DFT results

AgCuInAlTe₄ [I-4] by HSE06+D3 => ΔHf -0.35 eV per atom